[HSE06 hybrid DFT] Al2 As1 Sb1 (P-4m2, no. 115), H substitutional on As, alloy with an ordered atomic arrangement (remark: a lower state may be missing; a further charge may be stable): highest stable charge = 2 e
[r²SCAN-D4/SMD//B3LYP-D4] reaction of H3PO4 with Si(OSiH3)(OH)2–OSiH3 (model compound for SiO2) that cleaves the Si–O linkage in aqueous solution, no further explicit waters, etchant at 1 mol/L, an alternative to the lowest path found, associative path (remark: this method missed its lab check): Gibbs energy barrier at 25 °C (largest rise from the reactants or any minimum reached first) = 75.7 kJ/mol
[r²SCAN+rVV10] porous organosilicate glass (SiCOH) with a CH3:Si ratio of 2:3 (Si27C18O45H54 model), one NO molecule, at one supercell's bottleneck, with a closest O–H contact of 2.99 Å and its centre 3.03 Å from the nearest atom of the empty host (remark: not checked against measurements; the glass is a bond-switching model; the search can miss sites where the gas takes an electron or reacts; a lower path may be missing; the top is approximate, as no saddle converged): barrier to permeation (highest point of the easiest path through the glass, relative to the free gas) = -0.12 eV, barrier to diffusion (highest point of the easiest path through the glass, relative to the lowest site) = 0.12 eV, zero-point correction to the barrier to permeation = 0.01 eV
[r²SCAN+rVV10] Pca2₁ HfO2 with La on 6.25% and V on 6.25% of the cation sites, zero external stress, one Hf28La2V2O64 SQS supercell, one domain, index 1 for the long axis and 3 for the polar axis, pointing along P relative to fluorite (remark: not checked against measurements): piezoelectric constant e31 = -1.93 C/m², piezoelectric constant e32 = -1.51 C/m², piezoelectric constant e15 = 0.42 C/m², piezoelectric constant e24 = 0.87 C/m²
[DD-r²SCAN] α-quartz silicon(IV) oxide, B interstitial, total magnetization (μB): 0 for q = +1, 1 for q = 0, metastable minimum for q = +1 (remark: one charge is never the lowest (negative U)): mass-weighted displacement ΔQ between the charge states (+1/0) = 3.68 amu^½ Å, largest displacement of an atom between the charge states (+1/0) = 0.48 Å
[r2SCAN meta-GGA] Ag substituted at the Ti position in non-crystalline TiB2, averaged over sites (remark: not checked against measurements; a learned potential made the glass; sites were chosen for an easy hop of the host's atom): barrier to hop into a neighbouring Ti vacancy = 0.71 eV
[a collision-limit estimate on PBE0-D3(BJ)] gas-phase reaction Cu(acac)(CNMe) → Cu(acac) + CNMe, CNMe: methyl isocyanide, acac: acetylacetonato (remark: not checked against measurements): log10 of an upper bound on the high-pressure rate constant in s⁻¹ (200 °C) = -2.6, log10 of an upper bound on the high-pressure rate constant in s⁻¹ (300 °C) = 0.9, log10 of an upper bound on the high-pressure rate constant in s⁻¹ (400 °C) = 3.3
[r²SCAN ΔSCF on r²SCAN+rVV10 geometries] clean GaN(10-10) slab, C atom (in C3H7O; bonded to 3 H and C; C-C 1.52 Å) of reacted iPrOH (split into C3H7O (on Ga) and H (on N)), θ = 1.01 nm⁻² (remark: not checked against measurements; other products may be lower): core-level C 1s binding-energy shift (relative to C bonded to 3 H and C in gaseous iPrOH, a mean over 2 such atoms) = -1.35 eV, initial-state part of the C 1s shift (relative to C bonded to 3 H and C in gaseous iPrOH, a mean over 2 such atoms) = -0.14 eV, final-state (screening) part of the C 1s shift (relative to C bonded to 3 H and C in gaseous iPrOH, a mean over 2 such atoms) = -1.21 eV
[HSE06-D3(BJ)//r²SCAN+rVV10] otherwise clean AlSb(110) surface, reaction CH3* + H* → CH4(g) (recombinative desorption) at two bonded surface atoms (Al-CH3 and Sb-H), 1.61 nm² simulation cell (remark: r2SCAN+rVV10 missed its lab check on barriers): activation barrier = 1.31 eV, reverse barrier (from the adsorbed products) = 1.57 eV
[r2SCAN meta-GGA] zinc-blende indium monophosphide, pair made of a missing P atom and a N substitutional on P, charge +1, C1 symmetry, local vibrational mode: the 2nd highest of 3 (remark: the structure may be metastable in r2SCAN): isotope shift of the harmonic wavenumber (¹⁵N in place of ¹⁴N at the defect's N) = -13.4 cm-1
[DFT-LDA] two-layer SnSSe on PtSe2 heterostructure in the AbC CaB stacking, with Se-Sn-S sequence from the bottom in the top layer, sites labeled bottom to top, uppercase for anions and lowercase for cations, strained to the same lattice parameter (remark: not checked against measurements): energy relative to AbC AbC stacking = 109.62 meV per unit cell, interlayer spacing between the facing atomic planes = 3.641 Å, electrostatic potential step (vacuum above minus below) = -226.6 mV
[LAK on r²SCAN geometries] a-Ga-Zn-O (cation ratio Ga:Zn = 1:1), O atom (bonded to 1 Ga and 2 Zn; 3.15 Å from the defect) at an O vacancy holding one H (charge -1; as H on metal; the missing O was bonded to 1 Ga and 3 Zn; nearest metals Zn at 1.7 Å, Zn at 1.9 Å, Ga at 2.2 Å, Zn at 2.6 Å and Ga at 3.2 Å) (remark: such values missed their lab check; a learned potential made the glass; metals trap two of the electrons): quadrupole coupling C_Q of ¹⁷O = 4.34 MHz
[HSE06 hybrid DFT] wurtzite aluminium nitride, pair made of an O substitutional on N and a C substitutional on N, charge +1, spin 1/2, about C1 symmetry, nucleus: O with 4 Al at 1.93 to 1.96 Å, part of the defect, 3.13 Å from the atom with the most spin: isotropic ¹⁷O hyperfine coupling a = 1.76 MHz, axial ¹⁷O hyperfine coupling b (A∥ = a + 2b) = -0.10 MHz, net spin on the atom (in its Voronoi cell) = -0.002 electrons, net p spin on the atom (in its PAW sphere) = -0.001 electrons
[RPBE on rescaled r²SCAN geometries] nickel monosilicide (Pnma, no. 62), free-standing (001) slab, 1.11 nm thick,, 16-atomic-layer slab, Si-terminated on both sides, unrelaxed spacing of 0.59 Å to the subsurface Ni layer, ordered O adlayer of 5.9 atoms/nm² on the top surface (remark: this method missed its lab check on elements' work functions): work function (mean of the top and bottom faces) = 4.86 eV
[B3LYP-D4/C-PCM with no outer waters] Sn(SO4)(OH)(H2O)2⁻ (aq), distorted seesaw, singlet, ligand bound by 1 sulfuryl O; ligand, in any protonation state: sulfate: bond length from Sn to the ligand's sulfuryl O = 2.224 Å, bond length from Sn to hydroxide = 2.077 Å, shortest bond length from Sn to water = 2.581 Å, longest bond length from Sn to water = 2.597 Å
[r²SCAN ΔSCF on r²SCAN+rVV10 geometries] clean wz-ZnO(10-10) surface, C atom (bonded to H and 2 O, and to O of the surface) of intact adsorbed HCOOH, θ = 0.75 nm⁻² (remark: not checked against measurements; at best metastable, as a reacted form is lower): core-level C 1s binding-energy shift (relative to C bonded to H and 2 O in gaseous HCOOH) = -1.80 eV, initial-state part of the C 1s shift (relative to C bonded to H and 2 O in gaseous HCOOH) = 0.54 eV, final-state (screening) part of the C 1s shift (relative to C bonded to H and 2 O in gaseous HCOOH) = -2.34 eV